transition-state theory on r2SCAN+rVV10 predicts that pentanenitrile adsorbed on clean Cu(111) surface (lateral cell area 0.88 nm², under 10 Pa of gas) has a log10 of the equilibrium fractional coverage by the intact molecule, ignoring reactions (250 °C) of -4.5.

r2SCAN with HSE06 band edges + a hydrogenic model with r2SCAN's band mass predicts that Cl on O's site in MgO in Fm-3m (in the growth that favours it most, with chemical potentials relative to the elements of -3.24 eV for Cl and -5.95 eV for O) (remark: not checked against measurements) has a formation energy with Fermi level at valence band top (charge 0) of 5.03 eV.

B2GP-PLYP-D3(BJ)//ωB97X-D3(BJ) predicts that the gas-phase ion-pair formation e⁻ + BEt2Cl → BEt2⁺ + Cl⁻ + e⁻ (remark: not checked against measurements) has a thermochemical threshold energy at 0 K of 7.62 eV.

GGA-PBEsol gives the band of the Ge-H stretch of GeH bonded to three Ge (2 modes per cell) at the reacting site after the step SiH4(g) → SiH3* + H* (at two bonded surface atoms (bare Ge and bare Ge)) on otherwise H-terminated Ge(110) (1.4 nm² per periodic cell) (remark: not checked against measurements; the product may have lower forms) an infrared intensity (per cell, field normal to the surface) of 21 km/mol.

RPBE gives a single Rh adatom on clean TiC(100) (prior to any reaction with the substrate) (remark: the same calculation in r2SCAN+rVV10 missed its lab check) a binding energy against the free atom (positive if bound) of 3.64 eV.

transition-state theory with Eckart tunneling on PW6B95-D3(BJ)//ωB97X-D3(BJ) gives the protolytic elimination of CH<sub>4</sub> from AlH(CH<sub>3</sub>)<sub>2</sub> + HI to form AlH(CH<sub>3</sub>)I in the gas phase (remark: the same calculation in ωB97M-V missed its lab check on rates) a log10 of the rate constant in cm³ molecule⁻¹ s⁻¹ (100 °C, high-pressure limit) of -13.7, a log10 of the rate constant in cm³ molecule⁻¹ s⁻¹ (200 °C, high-pressure limit) of -13.5, a log10 of the rate constant in cm³ molecule⁻¹ s⁻¹ (300 °C, high-pressure limit) of -13.3 and a log10 of the rate constant in cm³ molecule⁻¹ s⁻¹ (400 °C, high-pressure limit) of -13.2.

HSE06 on r2SCAN geometries predicts that a Ga atom (bonded to 4 O; 3.69 Å from the defect) at interstitial H (charge -1; as H on metal; nearest metals Zn at 1.7 Å, In at 1.9 Å, In at 3.0 Å, In at 3.3 Å and Ga at 3.4 Å) in a-InGaZnO (In:Ga:Zn = 3:1:1) (remark: such values missed their lab check; a learned potential made the glass; usually not the lowest form at this charge) has a quadrupole coupling C_Q of ⁷¹Ga of 30.2 MHz.

HSE06 ΔSCF on r2SCAN+rVV10 geometries gives a surface Zn atom (bonded to 3 F and O, and to Cl of the adsorbate; 1.4 Å below the adsorbate-free surface's top heavy atom; Zn-F 1.93 to 2.13 Å, Zn-O 2.05 Å, Zn-adsorbate Cl 2.30 Å) beside reacted HfCl4 (split into Cl3Hf (on F, O and Zn) and Cl (on Zn)) on fluorinated wurtzite ZnO(10-10), with 11.9 F per nm² (surface concentration Γ = 0.75 nm⁻²) (remark: its lab check passed, but had no case like this; the surface is metastable, as it has a lower form; its calibration, in a metal, may not carry over; other products may be lower) a core-level Zn 2p3/2 binding energy (from the vacuum level of the adsorbate-free surface, calibrated to one measured line) of 1029.23 eV.

RPBE ΔSCF on r2SCAN+rVV10 geometries predicts that a Mo atom (bonded to 5 Cl, and to 2 Si of the surface) of intact adsorbed MoCl5 on bare, unpassivated NiSi(010) (space group No. 62, Pnma setting, b shortest) (surface concentration Γ = 0.89 nm⁻²) (remark: its lab check passed, but had no case like this; the thin slab distorts; the surface is metastable, as it has a lower form; partly dissociated, with a bond stretched by over 18%; its calibration, in a metal, may not carry over; at best metastable, as a reacted form is lower; about the mean of a spin-split line; less sure for a transition metal in a compound) has a core-level Mo 3d5/2 binding energy (from the Fermi level, calibrated to one measured line) of 228.38 eV.

scalar-relativistic ωB97M-V gives the silicon–bromine neutral-atom pair in isolation (lowest-energy state found, zero impact parameter, as a function of c.m. collision energy) (remark: not checked against measurements) a distance of closest approach (at 1000 eV) of 0.501 Å and a distance of closest approach (at 3000 eV) of 0.3283 Å.

rev-vdW-DF2 predicts that atomic N adsorbed on Ru(0001) precovered with 1.3 PhEt per nm² (1.59 nm² cell, PhEt: ethylbenzene) (remark: this method missed its lab check on clean surfaces; the clean surface's cell may differ in width) has a change in adsorption energy from the clean surface (positive if weaker) of -0.02 eV.

CCSD(T)//ωB97X-D3(BJ) predicts that the gas-phase dissociative ionization e⁻ + Hacac → CH3C(CH)OH⁺ (rearranged) + CH3CO + 2 e⁻ (parent molecule: acetylacetone (enol)) has a thermochemical threshold energy at 0 K of 11.85 eV.

PBEsol (partly with r2SCAN force constants) + T-matrix and Boltzmann transport gives a Ge-for-Ga substitution (Ge<sub>Ga</sub>) in α-GaN (charge state +1, free-carrier scattering neglected, defect concentration 1 × 10²⁰ cm⁻³) (remark: the same calculation in r2SCAN missed its lab check on dopants that give free carriers; the defect's scattering is probably a little low) a mean phonon-defect scattering rate from the force-constant change alone (1 THz) of 0.0032 ns⁻¹, a mean phonon-defect scattering rate from the force-constant change alone (1.5 THz) of 0.018 ns⁻¹, a mean phonon-defect scattering rate from the force-constant change alone (2 THz) of 0.061 ns⁻¹, a mean phonon-defect scattering rate from the force-constant change alone (3 THz) of 0.39 ns⁻¹, a mean phonon-defect scattering rate from the force-constant change alone (4 THz) of 2.1 ns⁻¹ and a mean phonon-defect scattering rate from the force-constant change alone (6 THz) of 9.4 ns⁻¹.

ωB97M-V//ωB97X-D3(BJ) predicts that the I⁻ + TiCl<sub>3</sub>⁺ ion-pair channel of gas-phase TiCl<sub>3</sub>I under electron impact (remark: not checked against measurements) has a thermochemical threshold energy at 0 K of 8.27 eV.

a collision-limit estimate on r2SCAN-D4//PBE0-D3(BJ) gives the gas-phase reaction Rh(allyl)(cod) → Rh(allyl) + cod (cod: 1,5-cyclooctadiene) (remark: not checked against measurements) a log10 of an upper bound on the high-pressure rate constant in s⁻¹ (200 °C) of -14.8, a log10 of an upper bound on the high-pressure rate constant in s⁻¹ (300 °C) of -8.8 and a log10 of an upper bound on the high-pressure rate constant in s⁻¹ (400 °C) of -4.6.

r2SCAN+rVV10 predicts that atomic O adsorbed on bare hexagonal La2O3(0001) (at an adsorbate coverage of 0.83 per square nanometre) has a shortest bond from adsorbate O to surface La of 2.62 Å and a shortest bond from adsorbate O to surface O of 1.47 Å.